First-principles data

Al6N2P3As in P3m1, #156, at 2 GPa | GAM | R(589 nm): 24.48 % | index of refraction n for 589 nm light: 2.954 | k at 589 nm: 0.103 | index of refraction n for 193 nm light: 1.885 | k at 193 nm: 2.532
In5Sb3S3 in Pmm2, #25, same cell size and shape as In5As3S3 | PBEsol | R(589 nm): 36.23 % | index of refraction n for 589 nm light: 3.808 | k at 589 nm: 0.876 | index of refraction n for 193 nm light: 1.121 | k at 193 nm: 2.045
Ta2SnS2Se4 in P3m1, #156 | MS0 | R(589 nm): 25.40 % | index of refraction n for 589 nm light: 3.001 | k at 589 nm: 0.290 | index of refraction n for 193 nm light: 2.189 | k at 193 nm: 2.195
1T-platinum(IV) selenide | TM (remark: doubtful: it relaxed to a cell whose proportions differ from the given one's by over 8%) | R(589 nm): 48.52 % | index of refraction n for 589 nm light: 3.802 | k at 589 nm: 2.546 | index of refraction n for 193 nm light: 1.969 | k at 193 nm: 1.750
magnesium tin oxide Mg2SnO3 in P2/m, #10 | r2SCAN-L | R(589 nm): 22.53 % | index of refraction n for 589 nm light: 2.672 | k at 589 nm: 0.560 | index of refraction n for 193 nm light: 1.871 | k at 193 nm: 1.231
In2ZnSiO4 in C2/m, #12 | r2SCAN | R(589 nm): 37.99 % | index of refraction n for 589 nm light: 3.195 | k at 589 nm: 1.736 | index of refraction n for 193 nm light: 1.575 | k at 193 nm: 0.938
Ta-W-Mo compound Ta3W2Mo3 in Pmmm, #47, +2% (001) biaxial strain, out-of-plane dimension fixed | PBEsol | R(589 nm): 51.62 % | index of refraction n for 589 nm light: 3.150 | k at 589 nm: 2.970 | index of refraction n for 193 nm light: 0.957 | k at 193 nm: 2.796
K2SiBr6 in I4/m | HSE06 | R(589 nm): 8.730 % | index of refraction n for 589 nm light: 1.839 | k at 589 nm: 0.000 | index of refraction n for 193 nm light: 2.396 | k at 193 nm: 0.132
CrB-type niobium monoboride, (001) plane strained biaxially by +1.5% | r2SCAN | R(589 nm): 52.39 % | index of refraction n for 589 nm light: 3.187 | k at 589 nm: 3.041 | index of refraction n for 193 nm light: 1.899 | k at 193 nm: 2.241
Ti2Co4GeAl in P4/mmm | PBEsol | R(589 nm): 55.27 % | index of refraction n for 589 nm light: 5.068 | k at 589 nm: 2.916 | index of refraction n for 193 nm light: 1.641 | k at 193 nm: 2.172
Sn3Si3P8 in Pm | PBEsol | R(589 nm): 44.80 % | index of refraction n for 589 nm light: 4.338 | k at 589 nm: 1.715 | index of refraction n for 193 nm light: 1.239 | k at 193 nm: 2.477
strontium phosphide SrP3 in C2/m, #12 | LDA | R(589 nm): 38.96 % | index of refraction n for 589 nm light: 4.042 | k at 589 nm: 1.032 | index of refraction n for 193 nm light: 1.626 | k at 193 nm: 2.382
As2SSe2 in C2/m, #12, at 2 GPa | r2SCAN+D4 | R(589 nm): 49.87 % | index of refraction n for 589 nm light: 4.973 | index of refraction n for 193 nm light: 1.200 | k at 193 nm: 2.046; vs observed: As2SSe2 (amorphous) at ambient pressure: refractive index 2.7 (at 1550 nm)
titanium platinum boride Ti2Pt6B in Fm-3m, #225, same cell size and shape as Ti2Co6B | r2SCAN | R(589 nm): 48.24 % | index of refraction n for 589 nm light: 3.866 | k at 589 nm: 2.490 | index of refraction n for 193 nm light: 1.516 | k at 193 nm: 2.603
Nb6Cr2Sn in Imm2 | rMS-RPBEl | R(589 nm): 60.83 % | index of refraction n for 589 nm light: 3.614 | k at 589 nm: 3.952 | index of refraction n for 193 nm light: 1.078 | k at 193 nm: 2.818
ordered NaZnGe0.5Sn0.5 in P-6m2, #187 | r2SCAN | R(589 nm): 31.11 % | index of refraction n for 589 nm light: 2.376 | k at 589 nm: 1.549 | index of refraction n for 193 nm light: 0.674 | k at 193 nm: 1.867
La-Cu-Al compound La3Cu4Al4 in I-43m, #217, same cell size and shape as La3Cu4Sn4 | PBEsol | R(589 nm): 63.75 % | index of refraction n for 589 nm light: 2.417 | k at 589 nm: 3.872 | index of refraction n for 193 nm light: 0.830 | k at 193 nm: 2.014
calcium silver phosphide CaAg4P2 in R-3m, #166 | r2SCAN | R(589 nm): 47.44 % | index of refraction n for 589 nm light: 4.142 | k at 589 nm: 2.254 | index of refraction n for 193 nm light: 1.367 | k at 193 nm: 1.729
Mo-Al compound Mo2Al3 in I4/mmm, #139 | LAK | R(589 nm): 56.26 % | index of refraction n for 589 nm light: 3.175 | k at 589 nm: 3.407 | index of refraction n for 193 nm light: 1.973 | k at 193 nm: 2.987
ordered Sn0.75Ge0.25Te in P2/c, #13, ε_[001] = -3%, uniaxial | r2SCAN | R(589 nm): 72.77 % | index of refraction n for 589 nm light: 3.280 | k at 589 nm: 5.464 | index of refraction n for 193 nm light: 1.359 | k at 193 nm: 1.784
Cd8S3O2SeTe2 in Pmm2, #25 | TM | R(589 nm): 21.91 % | index of refraction n for 589 nm light: 2.713 | k at 589 nm: 0.333 | index of refraction n for 193 nm light: 1.769 | k at 193 nm: 1.805
Ir-Ni-Cu-Al compound Ir2NiCuAl6 in Amm2, #38, at 10 GPa | PBEsol | R(589 nm): 43.92 % | index of refraction n for 589 nm light: 3.064 | k at 589 nm: 2.310 | index of refraction n for 193 nm light: 1.920 | k at 193 nm: 2.410
barium ruthenium oxide BaRuO4 in I4_1/amd, #141, same cell size and shape as CaRuO4 | PBEsol | R(589 nm): 18.27 % | index of refraction n for 589 nm light: 2.446 | k at 589 nm: 0.311 | index of refraction n for 193 nm light: 1.882 | k at 193 nm: 1.555
Co-Pt-Pd-Ni compound Co3Pt2PdNi2 in Pmmm, #47, ε_[001] = -1.2%, uniaxial | PBEsol | R(589 nm): 71.75 % | index of refraction n for 589 nm light: 2.580 | k at 589 nm: 4.870 | index of refraction n for 193 nm light: 1.211 | k at 193 nm: 1.703